First-principles data

amorphous HfO₂ with a surface OH density of 6.7 nm⁻², Cl atom (bonded to In; accepting an H bond from O; one of 2 alike) of intact adsorbed InCl3, θ = 0.84 nm⁻² | PBEsol ΔSCF on r²SCAN+rVV10 geometries (remark: its lab check passed, but had no case like this; one small patch, and a learned potential made the glass) | core-level Cl 2p3/2 binding energy (from the vacuum level of the adsorbate-free surface, calibrated to one measured line): 203.21 eV
hydroxylated monoclinic ZrO2(-111), with 4.5 bridging OH per nm², Cl atom (bonded to Si, and to Zr of the surface; accepting an H bond from O) of intact adsorbed SiH2Cl2, coverage 0.75 per nm² | HSE06 ΔSCF on r²SCAN+rVV10 geometries (remark: its lab check passed, but had no case like this; at best metastable, as a reacted form is lower; a bond of the surface opens) | core-level Cl 2p3/2 binding energy (from the vacuum level of the adsorbate-free surface, calibrated to one measured line): 203.09 eV
bare AlN(10-10), Cl atom (bonded to 2 Al of the surface) of reacted TaCl5 (split into Cl4Ta (on Al and N) and Cl (on Al)), coverage 1.08 per nm² | HSE06 ΔSCF on r²SCAN+rVV10 geometries (remark: its lab check passed, but had no case like this; other products may be lower) | core-level Cl 2p3/2 binding energy (from the vacuum level of the adsorbate-free surface, calibrated to one measured line): 203.50 eV
clean Ge(100)-p(2×2) with buckled dimers, Cl atom (in Cl3Ti; bonded to Ti; Cl-Ti 2.19 Å) of the adsorbed product of the step TiCl4 → TiCl3* + Cl*, θ = 0.78 nm⁻² | r²SCAN ΔSCF on r²SCAN+rVV10 geometries (remark: its lab check passed, but had no case like this; the product may have lower forms; less sure, as electrons probably drifted into a level that the hole pulls down) | core-level Cl 2p3/2 binding energy (from the vacuum level of the adsorbate-free surface, calibrated to one measured line): 203.88 eV